- Mg$_7$Al (P-6m2, No. 187), $\mathrm{v_{Al}}^{0}$ center, 48-atom supercell, Al-rich conditions: DFT-PBEsol (remark: doubtful) defect formation energy 0.58 eV